DFT results

- Y₆CTe₃S₂ (space group C2/m): DFT (r2SCAN) Y 4d electron count per atom (filled states) 2.1, C 2p electron count per atom (filled states) 3.4, DOS-weighted average of E − EF over occupied C 2p states -2.55 eV, Te 5s electron count per atom (filled states) 1.6, DOS-weighted average of E − EF over occupied Te 5s states -12.28 eV, Te 5p electron count per atom (filled states) 4.6